According to HSEsol, TaFeGe (space group P63mc) has a total magnetic moment per atom of 0.62 μ_B/atom.